Computed values

When Hf<sub>3</sub>In<sub>5</sub> in Cmmm is calculated with GGA-PBEsol, the formation energy is -0.18 eV per atom.
We ran PBEsol+DMFT on Sc substituting for Ti (site 1 of 2) in Ti3V2CrC6 in C2/m (1 in 6) and found that its largest lasting moment of a d shell in the paramagnet is 0.500 μB and its largest instantaneous moment of a d shell is 1.946 μB.